Simulation summary

## aminated (001)-oriented monoclinic HfO₂ with surface densities of 3.8 nm⁻² for bridging NH₂ and 3.8 nm⁻² for bridging OH, surface O atom (bonded to H and 2 Hf; donating an H bond to O; 0.4 Å below the adsorbate-free surface's top heavy atom) beside reacted ClF3 (split into ClF (with no bond to the surface) and 2 × F (on Hf)), coverage 0.95 per nm²
r2SCAN on r2SCAN+rVV10 geometries results
remark: the surface is metastable, as it has a lower form; other products may be lower
ground-state QTAIM charge of O: -1.32 e
final-state Bader charge of O, including the core-hole charge: -0.81 e

## hafnon (HfSiO₄), complex of a Ti-on-Hf substitution and an Y-on-Hf substitution (Ti_Hf–Y_Hf), charge -1
r2SCAN meta-GGA results
Bader effective charge of an individual O atom at a distance of 1.2 Å from the defect center: -1.45 e
Bader effective charge of an individual O atom at a distance of 1.3 Å from the defect center: -1.44 e
avg. Bader charge (2 O sites, 2.6 Å from defect center): -1.44 e
avg. Bader charge (2 O sites, 2.8 Å from defect center): -1.50 e
Bader effective charge of an individual O atom at a distance of 3.1 Å from the defect center: -1.50 e
Bader effective charge of an individual O atom at a distance of 3.2 Å from the defect center: -1.45 e

## α-quartz SiO2(10-10) with 7.6 vicinal silanols per nm², O atom (bonded to O and Si of the surface) of adsorbed atomic O, coverage 0.76 per nm²
r2SCAN on r2SCAN+rVV10 geometries results
remark: at best metastable, as a reacted form is lower; a bond of the surface opens; less sure, as electrons probably drifted into a level that the hole pulls down
final-state Bader charge of O, including the core-hole charge: -0.47 e
increase in the adsorbate's Bader electron population with the core hole (an overestimate of the charge transfer): 0.64

## monoclinic ZrO2 (P21/c), Hf on Zr's site next to Mg on Zr's site, charge -2
r2SCAN meta-GGA results
avg. Bader charge (2 O sites, 3.3 Å from defect center): -1.31 e
Bader effective charge of an individual O atom at a distance of 3.5 Å from the defect center: -1.32 e
Bader effective charge of an individual O atom at a distance of 3.6 Å from the defect center: -1.31 e
Bader effective charge of an individual Zr atom at a distance of 3.9 Å from the defect center: 2.65 e
Bader effective charge of an individual Zr atom at a distance of 4.0 Å from the defect center: 2.65 e
Bader effective charge of an individual Zr atom at a distance of 5.0 Å from the defect center: 2.63 e

## clean hexagonal 4H-SiC(112̄0), O atom (in OH; bonded to H, and to Si of the surface) of reacted H2O (split into OH (on Si) and H (on C)), coverage 0.93 per nm²
r2SCAN on r2SCAN+rVV10 geometries results
remark: other products may be lower
ground-state QTAIM charge of O: -1.50 e
final-state Bader charge of O, including the core-hole charge: -0.94 e
increase in the adsorbate's Bader electron population with the core hole (an overestimate of the charge transfer): 0.26

## fluorinated wurtzite ZnO(10-10), with 11.9 F per nm², surface O atom (bonded to 4 Zn; 1.6 Å below the adsorbate-free surface's top heavy atom) beside intact adsorbed EtSH, coverage 0.75 per nm²
r2SCAN on r2SCAN+rVV10 geometries results
remark: the surface is metastable, as it has a lower form; a bond of the surface opens
ground-state QTAIM charge of O: -1.23 e
final-state Bader charge of O, including the core-hole charge: -0.78 e

## bare C54-TiSi2(001), O atom (bonded to S, and to Ti of the surface) of intact adsorbed SO2, coverage 0.64 per nm²
r2SCAN on r2SCAN+rVV10 geometries results
remark: the thin slab distorts; the surface is metastable, as it has a lower form; at best metastable, as a reacted form is lower
ground-state QTAIM charge of O: -1.25 e
final-state Bader charge of O, including the core-hole charge: -0.78 e
increase in the adsorbate's Bader electron population with the core hole (an overestimate of the charge transfer): 0.60

## HfZrO4 (Pc), Sc on Hf's site next to W on Hf's site, polar orthorhombic phase, Hf and Zr in alternate (001) planes, charge +1
r2SCAN meta-GGA results
Bader effective charge of an individual O atom at a distance of 0.9 Å from the defect center: -1.11 e
Bader effective charge of an individual O atom at a distance of 2.0 Å from the defect center: -1.31 e
Bader effective charge of an individual O atom at a distance of 2.3 Å from the defect center: -1.32 e
Bader effective charge of an individual O atom at a distance of 2.5 Å from the defect center: -1.23 e
avg. Bader charge (2 O sites, 2.6 Å from defect center): -1.27 e
Bader effective charge of an individual O atom at a distance of 2.9 Å from the defect center: -1.35 e